Task: estimate the rev-vdW-DF2 result for S_Ti defect at a depth of 1.0 Å in Si-terminated C49-TiSi2(021) (lattice parameters a < c < b, relaxed S sits off-site) (remark: the real surface would probably be partly covered by its own adatoms; metastable, as the impurity lies lower away from the site).
Answer: Δz of S from the topmost clean-surface atoms (positive outward) 0.87 Å, distance of S from the ideal lattice position 2.05 Å, distance between S and the closest Si atom 2.21 Å, partial charge on S from Bader analysis -1.09 e and maximum host-atom displacement 0.66 Å

Q: What does rev-vdW-DF2 give for the transition state for diffusion of S into the stepped Ru(10-15) surface (sulfur coverage 1.0 nm⁻², connecting the most favorable sites on the surface and at most 2.15 Å beneath it) (remark: the saddle leads to a state with a displaced host atom)?
A: The Δz of S from the topmost clean-surface atoms (positive outward) is -0.92 Å, the distance between S and the closest Ru atom is 2.15 Å and the partial charge on S from Bader analysis is -0.39 e.